rev-vdW-DF2 with HSE06 band edges run on polar orthorhombic ZrO2, Ru at an interstitial site, atoms exchanged with reservoirs of the pure elements (remark: a lower state may be missing; not checked against measurements) finished: defect formation energy at mid-gap = 4.36 eV, ground-state defect charge for EF − EV = Eg/2 = 2 e